Calculated properties

An O atom (bonded to 1 Ga and 2 Zn; to 1 Ga and 3 Zn without the defect; 2.71 Å from the defect) at an O vacancy (charge 0; the missing O was bonded to 1 In, 1 Ga and 1 Zn; nearest metals In at 1.6 Å, Ga at 1.7 Å, Zn at 2.2 Å, Zn at 3.0 Å and Ga at 3.6 Å) in amorphous InGaZnO4 was studied in r²SCAN (remark: not checked against measurements; a learned potential made the glass; with the core hole its sign may differ), where its initial-state ΔBE(O 1s) vs. the O mean in the defect-free film equals 0.40 eV and its change in the atom's initial-state O 1s binding energy on introducing the defect equals 0.13 eV.
Within r²SCAN, an O atom (bonded to 1 In and 3 Zn; 3.70 Å from the defect) at interstitial H (charge +1; as a hydroxyl; nearest metals Zn at 2.5 Å, Zn at 2.5 Å, Zn at 2.6 Å, Zn at 2.7 Å and Ga at 3.2 Å) in amorphous 1:1:4 indium-gallium-zinc oxide (remark: not checked against measurements; a learned potential made the glass; without the cell's charged background, about 0.2 eV higher per unit of positive charge; with the core hole its sign may differ) is found to have an initial-state ΔBE(O 1s) vs. the O mean in the defect-free film of 0.48 eV and a change in the atom's initial-state O 1s binding energy on introducing the defect of 0.08 eV.
An O atom (bonded to 2 In and 2 Zn; 2.73 Å from the defect) at interstitial H (charge -1; as H on metal; nearest metals In at 1.9 Å, In at 1.9 Å, In at 3.1 Å, Zn at 3.1 Å and Zn at 3.2 Å) in amorphous In-Zn oxide (In:Zn = 1:2) was studied in r²SCAN (remark: not checked against measurements; a learned potential made the glass; usually not the lowest form at this charge; without the cell's charged background, about 0.2 eV higher per unit of positive charge; with the core hole its sign may differ), where its initial-state ΔBE(O 1s) vs. the O mean in the defect-free film equals -0.29 eV and its change in the atom's initial-state O 1s binding energy on introducing the defect equals -0.02 eV.
Within r²SCAN, an O atom (neighbours In at 2.15 Å (which has 5 O), In at 2.23 Å (5 O), In at 2.27 Å (6 O), In at 2.27 Å (6 O)) in amorphous 2:1:1 indium-gallium-zinc oxide (non-defective cell, melt-quench realization 7) (remark: not checked against measurements; a learned potential made the glass) is found to have an initial-state ΔBE(O 1s) vs. the O mean in the defect-free film of 0.04 eV.